According to GFN1-xTB (tight binding), In2AlGa5P6Sb2 (space group Pm) has a volume per atom of 24.1 Å³/atom.

At the SevenNet-0 (machine-learned potential) level, a neutral Ru vacancy (site 3 of 3) in orthorhombic Ru7IrSi8 (space group Fmmm) (32-atom cell, from the pure elements) shows a formation enthalpy of 1.23 eV.

According to SevenNet-0 (machine-learned potential), a (110)-oriented tetragonal Ag2Cu7 surface (space group I4/mmm) (5.8 Å film) has a surface energy per unit area of 1.20 J/m^2.

At the r2SCAN meta-GGA level, N substituting for O (site 3 of 4) in orthorhombic strontium tetraborate (space group Pmn21) (1 in 28) (remark: doubtful: the cell isn't fully relaxed) shows a net μ_spin per cell of 1 μB and a maximum atom-resolved spin moment of 0.500 μB.

According to HSE06 hybrid DFT, a (11-20)-oriented hexagonal Zr4SiC2P surface (space group P-6m2) (5.0 Å film) has a theoretical electronic band gap of 0.00 eV.

According to TM, Sb substituting for Ta in a sheet of TaW2S4Se2 (1 in 5) has a D(E) averaged from about 0.4 eV below to about 0.4 eV above EF of 0.253 states/eV per atom.

At the vdW-DF level, a (010)-oriented monoclinic CoTi2S4 surface (space group C2/m) (6.6 Å film) (remark: doubtful: it includes the strain energy of another functional's geometry) shows a surface energy per unit area of 0.83 J/m^2.

At the r2SCAN meta-GGA level, a (110)-oriented tetragonal ordered Hf1.5Zr0.5Pd surface (space group P4mm) (6.9 Å film) shows an avg. NN distance rNN of 2.761 Å, a vertical distance between the film's topmost and bottommost nuclei of 4.581 Å and a minimum distance between any two atoms of 2.702 Å.

At the HISS level, a (11-20)-oriented hexagonal SrHOI surface (space group P63mc) (10.5 Å film) shows a theoretical direct band gap of 5.098 eV.

According to r2SCAN meta-GGA, neutral interstitial In in tetragonal Ag9In2Bi (space group P4/mmm) (24-atom cell) has a D(E) averaged from about 0.4 eV below to about 0.4 eV above EF of 0.265 states/eV per atom.

At the r²SCAN+D3(BJ)-ATM level, rhombohedral Ra2AsI (space group R-3m) (remark: doubtful) shows a hole conductivity effective mass (directional harmonic mean) of 1.384 m_0.

According to DFT (PBEsol), monoclinic Ru6CuRhAl16 (space group C2/m) has a D(E) averaged from about 0.4 eV below to about 0.4 eV above EF of 0.265 states/eV per atom and a mixing energy relative to Ru3CuAl8 and Ru3RhAl8 in the Immm structure of -3.602 meV/atom.

At the mBEEF level, Au substituting for Al in Ti3Al (space group P63/mmc) (1 in 6) shows a substitution energy of 0.05 eV.

At the r²SCAN+rVV10 level, monoclinic TiNbCo8Cu2 (space group Cm) (remark: doubtful) shows a D(E) averaged from about 0.4 eV below to about 0.4 eV above EF of 0.961 states/eV per atom, a spin polarization P close to the Fermi level of -44.87 % and a maximum atom-resolved spin moment of 1.949 μB.

At the DFT (PBEsol) level, a neutral Hf vacancy (next to 5 Ge, 6 Hf and 4 Ti) in orthorhombic ordered Hf2.5Ti2.5Ge3 (space group Amm2) (32-atom cell, from the pure elements) shows a formation enthalpy of 3.19 eV.

At the r2SCAN meta-GGA level, Zr substituting for Nb in trigonal HfNb2C3 (space group P-3m1) (1 in 8) shows an a-axis length of 3.218 Å, a lattice parameter c of 7.876 Å, an avg. dopant–NN distance (6 neighbors) of 2.298 Å and an atomic volume change ΔΩ/Ω0 of 1.173 %.